DFT results

zinc-blende indium phosphide, (N_P–Va_In) defect complex, charge -2, spin 1/2, about Cs symmetry, nucleus: P with 3 In at 2.55 to 2.56 Å, with the most spin by PBEsol on HSE06 geometries (remark: the isotropic part lacks core polarization; in a test radical the isotropic part was over 25% off the all-electron value) => ³¹P Fermi contact hyperfine constant 230 MHz, axial hyperfine parameter b of phosphorus-31 (with A∥ = a + 2b) 184 MHz